First-principles data

r²SCAN run on diamond-cubic Ge (Fd-3m) with 3.12% of its atoms replaced by In (1.4×10²¹ cm⁻³), host at its undoped r2SCAN lattice constants, with an ordered array of neutral impurities (remark: not checked against measurements) finished: theoretical energy gap change attributable purely to doping-induced lattice strain = -0.050 eV
optB88-vdW//rev-vdW-DF2 run on the reaction CHCHCHCHCH* → CHCHCCHCH* + H* on Si-terminated PtSi(011) (axes b < a < c) (remark: not checked against measurements) finished: ΔE of reaction with adsorbates at infinite separation = 0.06 eV